When Mg3Ir2RhSn3 [P-62m] is calculated with r²SCAN+rVV10, the D(E) averaged from about 0.4 eV below to about 0.4 eV above E_F is 0.407 states/eV per atom. We ran WC on HfW2MoSi7As [Cmmm] (far pair) and found that its D(E) averaged from about 0.4 eV below to about 0.4 eV above E_F is 0.282 states/eV per atom. We ran r²SCAN+rVV10 on ordered Hf0.25Ti1.75CN [R3m] and found that its D(E) averaged from about 0.4 eV below to about 0.4 eV above E_F is 0.283 states/eV per atom. We ran HSE06 on a neutral Pt vacancy in TiPt [P4/mmm] (32-atom cell) and found that its D(E) averaged from about 0.4 eV below to about 0.4 eV above E_F is 0.758 states/eV per atom. We ran PBEsol on Ta substituting for Nb (Ta_Nb) (site 3 of 4) in Nb4IrPd3Si4 [Pm] (1 in 8) and found that its D(E) averaged from about 0.4 eV below to about 0.4 eV above E_F is 0.527 states/eV per atom. When Fe substituting for Ti in Ti2Ag [I4/mmm] (1 in 18) is calculated with HSE06, the D(E) averaged from about 0.4 eV below to about 0.4 eV above E_F is 0.433 states/eV per atom, the near-E_F spin polarization is 0.66 %, the total spin magnetic moment of the cell is 4.974 Bohr magnetons and the largest atomic spin magnetic moment is 3.507 Bohr magnetons. We ran PBEsol on Ba2MgAg7 [P-4m2] and found that its D(E) averaged from about 0.4 eV below to about 0.4 eV above E_F is 0.421 states/eV per atom. We ran TASK on MnRuFeAl [R3m] and found that its D(E) averaged from about 0.4 eV below to about 0.4 eV above E_F is 0.743 states/eV per atom, its near-E_F spin polarization is -42.53 % and its largest atomic spin magnetic moment is 3.745 Bohr magnetons. When Mn substituting for Mo (Mn_Mo) in NbMoSi [P-62m] (16.7% Mn) is calculated with r2SCAN, the D(E) averaged from about 0.4 eV below to about 0.4 eV above E_F is 0.371 states/eV per atom. We ran HSE06 on HfMoS2TeSe [Imm2] and found that its D(E) averaged from about 0.4 eV below to about 0.4 eV above E_F is 0.358 states/eV per atom. When Br substituting for S (Br_S) (site 1 of 5) in ZrSn3S5Te3 [P3m1] (1 in 15) is calculated with r²SCAN+SOC, the D(E) averaged from about 0.4 eV below to about 0.4 eV above E_F is 0.229 states/eV per atom. We ran PBEsol on a neutral Sr vacancy (V_Sr) in Sr2AuZn4Al3 [P-4m2] (40-atom cell) and found that its D(E) averaged from about 0.4 eV below to about 0.4 eV above E_F is 0.432 states/eV per atom. We ran HSE06 on the (100) SrZn3 surface [C2/m] (10.6 Å film) and found that its D(E) averaged from about 0.4 eV below to about 0.4 eV above E_F is 0.416 states/eV per atom. When TaW2SnS8 [Cm] is calculated with rVV10, the D(E) averaged from about 0.4 eV below to about 0.4 eV above E_F is 0.324 states/eV per atom. When ordered Hf0.5Ti0.5CuGe2 [P4mm] is calculated with r²SCAN+SOC, the D(E) averaged from about 0.4 eV below to about 0.4 eV above E_F is 0.391 states/eV per atom. We ran HSE06 on As substituting for Cu in L12 PdCu3 [Pm-3m] (3.7% As) and found that its D(E) averaged from about 0.4 eV below to about 0.4 eV above E_F is 0.213 states/eV per atom. We ran r²SCAN+rVV10 on a neutral Pt-on-Ti antisite (Pt_Ti) in Ti2Pt3Ni3 [Pmmm] (32-atom cell) and found that its D(E) averaged from about 0.4 eV below to about 0.4 eV above E_F is 0.613 states/eV per atom. We ran OFR2 on ordered Ta2CSe1.5S0.5 [Pm] and found that its D(E) averaged from about 0.4 eV below to about 0.4 eV above E_F is 0.228 states/eV per atom. We ran r2SCAN on Mg4Rh2AuCu [R-3m] and found that its D(E) averaged from about 0.4 eV below to about 0.4 eV above E_F is 0.358 states/eV per atom. When MoVSe4 [Pmma] is calculated with OFR2, the D(E) averaged from about 0.4 eV below to about 0.4 eV above E_F is 0.470 states/eV per atom, the near-E_F spin polarization is -17.04 % and the largest atomic spin magnetic moment is 0.707 Bohr magnetons. We ran BLYP on a neutral Zn vacancy (V_Zn) (site 3 of 3) in La2CuZn4Al3 [P-4m2] (30-atom cell) and found that its D(E) averaged from about 0.4 eV below to about 0.4 eV above E_F is 0.542 states/eV per atom. When Sc substituting for Ru in B2 RuAl [Pm-3m] (1 in 16) is calculated with rVV10, the D(E) averaged from about 0.4 eV below to about 0.4 eV above E_F is 0.765 states/eV per atom. We ran HISS on a neutral Y interstitial in La3Y2Sn3 [P63/mcm] (32-atom cell) and found that its D(E) averaged from about 0.4 eV below to about 0.4 eV above E_F is 0.672 states/eV per atom. We ran PBEsol on a neutral Ba vacancy (V_Ba) in Ba2IrO6 [Fm-3m] (72-atom cell) and found that its D(E) averaged from about 0.4 eV below to about 0.4 eV above E_F is 0.534 states/eV per atom.